Simulation summary

Task: estimate the harmonic transition-state theory on r2SCAN+rVV10//rev-vdW-DF2 result for CH$_2$NH_ads → CH$_2$N_ads + H_ads on silicon-terminated CoSi$_2$(111) (remark: the same calculation in rev-vdW-DF2 missed its lab check on barriers).
Answer: log10(k$_1$/s⁻¹), forward step, T = 200 °C 0.1, log10(k$_1$/s⁻¹), forward step, T = 300 °C 2.5, log10(k$_1$/s⁻¹), forward step, T = 400 °C 4.1, log10 of the reverse rate constant in s⁻¹ at 300 °C, per site at unit coverages 1.8 and log10 of the reaction probability per gas-surface collision at 300 °C -0.1

Q: What does harmonic transition-state theory on RPBE//rev-vdW-DF2 give for dissociation of adsorbed CoO(acac) into adsorbed CoO and adsorbed acetylacetonate on the (0001) surface of Co (acac: acetylacetonate) (remark: the saddle has no imaginary mode on a rigid slab)?
A: The log10(k$_1$/s⁻¹), forward step, T = 200 °C is -7.1, the log10(k$_1$/s⁻¹), forward step, T = 300 °C is -3.9, the log10(k$_1$/s⁻¹), forward step, T = 400 °C is -1.6 and the log10 of the reverse rate constant in s⁻¹ at 300 °C, per site at unit coverages is 8.4.

Q: What does harmonic transition-state theory on RPBE//rev-vdW-DF2 give for the reaction Ru(MeCp)* + O* → Ru* + cyclo[C(CH3)(O)CHCHCHCH]* on Ru(0001) (remark: only an estimate, as no saddle converged)?
A: The log10 of the forward rate constant in s⁻¹ at 200 °C, per site at unit coverages is -14.4, the log10 of the forward rate constant in s⁻¹ at 300 °C, per site at unit coverages is -10.0, the log10 of the forward rate constant in s⁻¹ at 400 °C, per site at unit coverages is -6.9 and the log10 of the reverse rate constant in s⁻¹ at 300 °C, per site at unit coverages is 8.2.

Q: What does harmonic transition-state theory on optB88-vdW//rev-vdW-DF2 give for the reaction CH3CH(C)NCHCNC* → CH3CH(C)NCHC* + CN* on Ni(111) (remark: the same calculation in rev-vdW-DF2 missed its lab check on barriers)?
A: The log10(k$_1$/s⁻¹), forward step, T = 200 °C is 7.1, the log10(k$_1$/s⁻¹), forward step, T = 300 °C is 8.2, the log10(k$_1$/s⁻¹), forward step, T = 400 °C is 9.0 and the log10 of the reverse rate constant in s⁻¹ at 300 °C, per site at unit coverages is 4.9.

Task: estimate the harmonic transition-state theory on r2SCAN+rVV10//rev-vdW-DF2 result for the dissociation of adsorbed SiCl$_2$CH$_3$ into adsorbed CH$_3$ and SiCl$_2$ on the Si-terminated TaSi$_2$(10$\bar{1}$2) surface (remark: the same calculation in rev-vdW-DF2 missed its lab check on barriers).
Answer: log10(k$_1$/s⁻¹), forward step, T = 200 °C 4.5, log10(k$_1$/s⁻¹), forward step, T = 300 °C 5.9, log10(k$_1$/s⁻¹), forward step, T = 400 °C 6.8 and log10 of the reverse rate constant in s⁻¹ at 300 °C, per site at unit coverages 5.9

Task: estimate the harmonic transition-state theory on rev-vdW-DF2 result for the reaction MoH2(Cp)* → MoH2* + (Cp)* on Mo(110) (remark: this method missed its lab check on barriers).
Answer: log10(k$_1$/s⁻¹), forward step, T = 200 °C 9.7, log10(k$_1$/s⁻¹), forward step, T = 300 °C 10.2, log10(k$_1$/s⁻¹), forward step, T = 400 °C 10.6 and log10 of the reverse rate constant in s⁻¹ at 300 °C, per site at unit coverages 10.1

Task: estimate the harmonic transition-state theory on rev-vdW-DF2 result for the reaction Al(CH3CH(CH2)CH3)(CH2CHCH2)* → Al(CH3CH(CH2)CH3)* + CH2CHCH2* on Al/Co-terminated CoAl(110) (remark: this method missed its lab check on barriers).
Answer: log10(k$_1$/s⁻¹), forward step, T = 200 °C 11.1, log10(k$_1$/s⁻¹), forward step, T = 300 °C 11.5, log10(k$_1$/s⁻¹), forward step, T = 400 °C 11.7 and log10 of the reverse rate constant in s⁻¹ at 300 °C, per site at unit coverages 8.9

Task: estimate the harmonic transition-state theory on optB88-vdW//rev-vdW-DF2 result for N$_2$H$_4$* → NH$_2$NH* + H* on Rh(111) (remark: the same calculation in rev-vdW-DF2 missed its lab check on barriers).
Answer: log10(k$_1$/s⁻¹), forward step, T = 200 °C 5.6, log10(k$_1$/s⁻¹), forward step, T = 300 °C 6.9, log10(k$_1$/s⁻¹), forward step, T = 400 °C 7.8, log10 of the reverse rate constant in s⁻¹ at 300 °C, per site at unit coverages 3.4 and log10 of the reaction probability per gas-surface collision at 300 °C 0.0